Computed values

| Crystal | Space group | Functional | Volume [Å³ per atom] |
|---|---|---|---|
| Y7Ag3 | P63mc | r2SCAN | 28.8 |
| Ga2Ag2TeS3 | C2 | r2SCAN | 23.5 |